Simulation summary

PBE predicts that ordered K<sub>0.5</sub>Na<sub>0.5</sub>NiF<sub>3</sub> (Fm-3m) has a net magnetic moment of 0.00 μB/atom. r2SCAN predicts that Co<sub>4</sub>BP (P-6) has a net magnetic moment of 0.69 μB/atom. PBE gives GaCrSe2 (Fd-3m) a net magnetic moment of 0.76 μB/atom. r2SCAN predicts that SiPN3 (C2/c) has a net magnetic moment of 0.00 μB/atom. r²SCAN+rVV10 predicts that NaAlP<sub>8</sub> (P-1) has a net magnetic moment of 0.00 μB/atom. PBE predicts that Fe<sub>2</sub>ZrAl (Fm-3m) has a net magnetic moment of 0.22 μB/atom. r²SCAN+U gives Ca<sub>3</sub>Co<sub>3</sub>Fe<sub>2</sub>O<sub>12</sub> (I4<sub>1</sub>/acd) a net magnetic moment of 0.15 μB/atom. PBE gives arsenic (As) (I-43d) a net magnetic moment of 0.00 μB/atom. r2SCAN gives Ra<sub>2</sub>LaPaO<sub>6</sub> (R-3) a net magnetic moment of 0.00 μB/atom. r2SCAN predicts that TlMn<sub>3</sub>AlO<sub>8</sub> (R-3m) (remark: the magnetic order is undecided) has a net magnetic moment of 0.00 μB/atom. r²SCAN+U predicts that La<sub>2</sub>Mn<sub>2</sub>O<sub>5</sub> (Ima2) has a net magnetic moment of 0.00 μB/atom. r2SCAN gives La<sub>4</sub>Fe<sub>2</sub>As<sub>3</sub>O<sub>4</sub> (I4/mmm) a net magnetic moment of 0.00 μB/atom.